Calculated properties

Crystal, Symmetry, System, Method, Remark, Highest zone-center phonon [cm-1]
hexagonal NZr, P-62m, +2.4% equibiaxial strain in (0001), LDA, without LO-TO splitting, 642